Computed values

Crystal & Symmetry & Method & Energy of mixing from MgIn and MgZn in the P-6m2 structure [meV/atom] \\
\hline
Mg2ZnIn & Imm2 & PET-MAD-S 1.6 (machine-learned potential) & 0.722 \\